DFT results

crystal	symmetry	case	functional	remark	result
one vanadium atom on an unsupported GaS monolayer with one sulfur vacancy on the upper side	-	-	HSE06+rVV10 on r2SCAN+rVV10 geometries	the same calculation in r2SCAN+rVV10 missed its lab check	binding strength at the deepest site, measured from the isolated atom (positive if bound) 3.53 eV; energy at the top of the pass-through barrier, relative to the atom far from the sheet -0.95 eV; most favourable site energy, adatom on the perfect sheet taken as zero -2.34 eV; energy difference between the penetration transition state and an adatom on the pristine sheet, positive if the transition state is higher 0.23 eV
individual Cl atom on an unsupported graphene layer without defects	-	-	HSE06-D3(BJ) on r2SCAN+rVV10 geometries	barely checked against measurements	BE at the most stable site (vs. gas-phase atom, positive if bound) 0.68 eV; relative energy at the most stable site, ½ Cl2 reference 0.64 eV
NiSi	#62	Ga–O complex, with Ga substituting for Si and O sitting off-center in the Ni vacancy,, MnP type structure, 96-site supercell, 2.03 Å apart, on lattice sites 2.31 Å apart, sharing no host neighbours, O beside 2 Si	PBEsol on rescaled r2SCAN geometries	not checked against measurements; may include binding to the vacancy beside O	Eb (positive if bound) 0.096 eV
Sc/h-BN free-standing monolayer with a pentagon-heptagon grain boundary, tilt angle 21.8°, homoelemental N-N bonds (one Sc atom)	-	-	r2SCAN+rVV10	this method missed its lab check	binding strength at the deepest site, measured from the isolated atom (positive if bound) 3.68 eV; lowest-energy-site energy with respect to bulk scandium 0.52 eV; most favourable site energy, adatom on the perfect sheet taken as zero -3.03 eV